First-principles data

DFT-r2SCAN run on GaScRbF7 (space group No. 38) finished: length of lattice vector a = 3.978 Å, b-axis length = 6.359 Å, cell parameter along the c axis = 10.65 Å, density ρ = 4.107 g/cm³, mean NN distance = 2.078 Å